- zinc-blende BN, C dopant on a N site (C_N), charge 0, spin 1/2, about C3v symmetry, nucleus: B with 4 N at 1.56 to 1.57 Å, 2.91 Å from the atom with the most spin, mean of 3 alike: HSE06 (remark: in a test radical the isotropic part was over 25% off the all-electron value) A(¹¹B) principal value (smallest in magnitude) -2.04 MHz, principal ¹¹B hyperfine coupling constant with the second-largest absolute value -3.36 MHz, principal ¹¹B hyperfine coupling constant with the largest absolute value -3.97 MHz, core-polarization correction to the ¹¹B Fermi-contact hyperfine coupling 0.34 MHz
- 4H-SiC, B–B complex (B_Si–B_C), 4H polytype, charge -1, spin 1/2, on the hexagonal site of Si and the quasi-cubic site of C, about Cs symmetry, nucleus: B with 3 Si at 1.93 to 1.94 Å and 1 B at 2.05 Å, part of the defect and with the most spin: HSE06 (remark: in a test radical the isotropic part was over 25% off the all-electron value) A(¹¹B) principal value (smallest in magnitude) 26.4 MHz, principal ¹¹B hyperfine coupling constant with the second-largest absolute value 26.5 MHz, principal ¹¹B hyperfine coupling constant with the largest absolute value 102 MHz, core-polarization correction to the ¹¹B Fermi-contact hyperfine coupling -30.6 MHz
- beta-Si₃N₄, vacancy–B complex (Vac_N–B_Si), charge -1, spin 1/2, on the N site with 3 Si at a mean 1.73 Å, about Cs symmetry, nucleus: B with 3 N at 1.47 to 1.50 Å, part of the defect, 3.37 Å from the atom with the most spin: HSE06 (remark: this charge is never the stable one; in a test radical the isotropic part was over 25% off the all-electron value) A(¹¹B) principal value (smallest in magnitude) -0.33 MHz, principal ¹¹B hyperfine coupling constant with the second-largest absolute value -0.88 MHz, principal ¹¹B hyperfine coupling constant with the largest absolute value 1.70 MHz, core-polarization correction to the ¹¹B Fermi-contact hyperfine coupling -0.18 MHz
- low quartz (SiO₂), B–B complex (B_Si–B_Si), charge -1, spin 1/2, about C1 symmetry, nucleus: B with 4 O at 1.42 to 1.61 Å, part of the defect, 1.61 Å from the atom with the most spin: HSE06 (remark: in a test radical the isotropic part was over 25% off the all-electron value) A(¹¹B) principal value (smallest in magnitude) -7.62 MHz, principal ¹¹B hyperfine coupling constant with the second-largest absolute value -16.2 MHz, principal ¹¹B hyperfine coupling constant with the largest absolute value -17.5 MHz, core-polarization correction to the ¹¹B Fermi-contact hyperfine coupling 1.54 MHz
- Ge, B–vacancy pair (Vac_Ge–B_Ge), at the measured lattice, charge 0, spin 1/2, about Cs symmetry, nucleus: B with 3 Ge at 2.08 Å, part of the defect, 4.39 Å from the atom with the most spin: HSE06 (remark: sensitive to the k-mesh; in a test radical the isotropic part was over 25% off the all-electron value) A(¹¹B) principal value (smallest in magnitude) 1.23 MHz, principal ¹¹B hyperfine coupling constant with the second-largest absolute value 1.24 MHz, principal ¹¹B hyperfine coupling constant with the largest absolute value 2.00 MHz, core-polarization correction to the ¹¹B Fermi-contact hyperfine coupling 0.01 MHz
- Si, C–B complex (Cᵢ–B_Si), charge 0, spin 1/2, about C2v symmetry, nucleus: B with 1 C at 1.47 Å and 2 Si at 2.04 Å, part of the defect, 1.47 Å from the atom with the most spin: HSE06 (remark: in a test radical the isotropic part was over 25% off the all-electron value) A(¹¹B) principal value (smallest in magnitude) -26.7 MHz, principal ¹¹B hyperfine coupling constant with the second-largest absolute value -29.7 MHz, principal ¹¹B hyperfine coupling constant with the largest absolute value -33.4 MHz, core-polarization correction to the ¹¹B Fermi-contact hyperfine coupling 1.77 MHz
- wurtzite GaN (P63mc), B on Ga's site next to a vacancy of Ga, charge -2, spin 1/2, about C1 symmetry, nucleus: B with 4 N at 1.60 to 1.66 Å, part of the defect, 1.6 Å from the atom with the most spin: HSE06 (remark: in a test radical the isotropic part was over 25% off the all-electron value) A(¹¹B) principal value (smallest in magnitude) -17.1 MHz, principal ¹¹B hyperfine coupling constant with the second-largest absolute value -25.3 MHz, principal ¹¹B hyperfine coupling constant with the largest absolute value -26.2 MHz, core-polarization correction to the ¹¹B Fermi-contact hyperfine coupling 2.32 MHz
- AlN, vacancy–B complex (Vac_Al–B_Al), charge 0, spin 3/2, about C1 symmetry, nucleus: B with 4 N at 1.59 to 1.67 Å, part of the defect, 1.59 Å from the atom with the most spin: HSE06 (remark: in a test radical the isotropic part was over 25% off the all-electron value) A(¹¹B) principal value (smallest in magnitude) -5.88 MHz, principal ¹¹B hyperfine coupling constant with the second-largest absolute value -8.22 MHz, principal ¹¹B hyperfine coupling constant with the largest absolute value -8.89 MHz, core-polarization correction to the ¹¹B Fermi-contact hyperfine coupling 0.67 MHz